DFT results

Task: estimate the DFT-r2SCAN result for AlSiS3 (space group P-31m).
Answer: mean electron effective mass 0.44 electron masses

Q: What does DFT-HSE06 give for a neutral Te vacancy (3-fold site) in Cs2CaCd2Te4 (space group C2/m) (36-atom cell)?
A: The computed widest gap near the Fermi level is 1.811 eV and the computed gap between filled and empty levels is 1.811 eV.

Task: estimate the HSE06+D3 result for an atomically thin sheet of AlSCl (space group P3m1, #156) (1L nanosheet).
Answer: computed smallest direct gap 5.108 eV

Q: What does PET-OMat-S (machine-learned potential) give for Ti4MnBi2 (space group I4/mcm, #140)?
A: The formation energy is -0.27 eV per atom.

Task: estimate the DFT-r2SCAN result for the (001) surface of Sr2Ga3 (space group Cmcm) (6.5 Å film).
Answer: mean distance to the nearest neighbour 2.794 Å, distance between the film's outermost nuclei 4.282 Å and shortest distance between two atoms 2.433 Å

Q: What does DFT-r2SCAN give for Ga3Al2NP4 (space group Cm, #8)?
A: The volume is 18.2 Å³ per atom.

Q: What does DFT-PBEsol give for an ordered Zr0.5Ti0.5As(11-20) slab (space group P6_3mc, #186) (9.2 Å thick film)?
A: The density of states within about 0.2 eV of the Fermi level is 0.661 states/eV per atom.

Task: estimate the DFT-r2SCAN result for As substituting for N in TaMoN (space group P4/nmm) (12.5% As).
Answer: density of states within about 0.4 eV of the Fermi level 0.249 states/eV per atom

Q: What does DFT-PBEsol give for a neutral Sc vacancy (site 1 of 2) in Sc3AsTe2 (space group C2/c) (36-atom cell, from the pure elements)?
A: The formation energy is 1.46 eV.

Task: estimate the DFT-HSE06 result for Ca3SiN3 (space group R-3).
Answer: computed band gap 1.11 eV

Task: estimate the r2SCAN+rVV10 result for Fe at the Ni position (site 2 of 2) in α-nickel molybdate (1 in every 4 substituted).
Answer: substitution energy -0.33 eV

Q: What does PET-OMAD-S (machine-learned potential) give for Zr at the Hf position (site 1 of 3) in Hf5Zn (space group Cmmm, #65) (1 in every 30 substituted)?
A: The substitution energy is -0.14 eV.

Task: estimate the DFT-r2SCAN result for a neutral In-on-Ga antisite in ZrIn2Ga (space group P4/mmm) (32-atom cell).
Answer: density of states within about 0.4 eV of the Fermi level 0.405 states/eV per atom

Task: estimate the DFT-r2SCAN result for Cr at the Mn position in SrMnNiAs2 (space group I-4m2, #119) (1 in every 5 substituted).
Answer: density of states within about 0.4 eV of the Fermi level 0.502 states/eV per atom, spin polarisation near the Fermi level 57.57 %, net spin moment of the cell 14.2 μB and largest spin moment on one atom 3.636 μB

Q: What does DFT (LDA) give for Nb at the Mo position in Chevrel phase CeMo6S8 (1 in every 12 substituted)?
A: The computed gap between filled and empty levels is 0.000 eV.

Task: estimate the HISS result for a neutral vacant Zr site in a sheet of ordered Zr0.5Ti0.5I2 (supercell of 36 atoms) (remark: doubtful: the cells may be in different spin or electronic states, so their differences needn't come from the stated change).
Answer: computed widest gap near the Fermi level 1.381 eV

Q: What does DFT-r2SCAN give for a neutral vacant Sc site in ScTiIrNi (space group F-43m, #216) (32-atom supercell, referenced to the pure elements) (remark: doubtful: the cell may not be fully relaxed)?
A: The formation energy is 2.86 eV.

Task: estimate the DFT-r2SCAN result for a neutral N interstitial in Zr2MnPt9 (space group P4/mmm, #123) (24-atom supercell, referenced to the pure elements).
Answer: formation energy 2.77 eV

Q: What does HISS give for Cl at the C position (next to 3 Mo and 3 Zr) in Zr2Mo2C3 (space group P-1, #2) (1 in every 15 substituted)?
A: The density of states within about 0.4 eV of the Fermi level is 0.300 states/eV per atom.

Task: estimate the DFT-PBEsol result for neutral Fe on the Cu site in FePt9Cu2 (space group P4/mmm, #123) (supercell of 48 atoms) (remark: not the ground state).
Answer: density of states within about 0.4 eV of the Fermi level 0.891 states/eV per atom, spin polarisation near the Fermi level -10.92 %, net spin moment of the cell 19.68 μB and largest spin moment on one atom 3.209 μB

Task: estimate the r2SCAN+rVV10 result for TiSiGe (space group P2/c, #13) (remark: doubtful: it includes the strain energy of another functional's geometry).
Answer: formation energy -0.47 eV per atom

Q: What does DFT-r2SCAN give for a neutral Cu vacancy (site 4 of 4) in Au5Cu7 (space group C2/m) (36-atom cell)?
A: The mean outward shift of the defect site's first shell of neighbours is -0.021 Å and the largest shift of a host atom is 0.144 Å.

Task: estimate the DFT (LDA) result for a Nb2WRuO8(010) slab (space group Cmmm, #65) (3.4 Å thick film) (remark: doubtful: a missing or small moment may come from starting with too little spin, or none).
Answer: density of states within about 0.2 eV of the Fermi level 1.038 states/eV per atom

Q: What does optB86b-vdW give for chalcopyrite silver aluminum diselenide (remark: doubtful: it includes the strain energy of another functional's geometry)?
A: The formation energy is -0.59 eV per atom.

Task: estimate the MACE-MPA-0 (machine-learned potential) result for Mn at the vanadium position in VRuGa (space group I4mm, #107) (1 in every 9 substituted).
Answer: substitution energy 0.18 eV

Task: estimate the DFT-HSE06 result for the (10-11) surface of hexagonal Gd2O2S (space group P-3m1) (8.9 Å film).
Answer: largest spin moment on one atom 6.937 μB

Task: estimate the DFT-PBEsol result for a neutral C interstitial in MgCu9In2 (space group C2/m) (36-atom cell, from the pure elements).
Answer: formation energy 2.40 eV

Q: What does DFT-r2SCAN give for a neutral N vacancy (next to 2 Hf and 4 Ti) in HfTi4C2N3 (space group C2/m) (30-atom cell)?
A: The mean outward shift of the defect site's first shell of neighbours is 0.069 Å and the largest shift of a host atom is 0.126 Å.

Q: What does PET-OMAD-S (machine-learned potential) give for HfSnS3Se (space group Imm2, #44)?
A: The volume is 23.5 Å³ per atom.

Q: What does vdW-DF3-opt1 give for the (110) surface of V2MoAu (space group P4/mmm) (11.0 Å film)?
A: The work function is 4.85 eV.

Q: What does EAM (force field) give for CoAg3Al3 (space group R3m, #160)?
A: The shear modulus (Hill average) is 36.53 GPa, the Young's modulus (Hill average) is 98.69 GPa, the elastic constant C11 is 179.6 GPa, the elastic constant C12 is 92.01 GPa, the elastic constant C13 is 76.77 GPa and the elastic constant C33 is 149.7 GPa.

Q: What does DFT-r2SCAN give for a Ti3VC2N2(010) slab (space group Cm, #8) (4.5 Å thick film)?
A: The work function is 3.75 eV.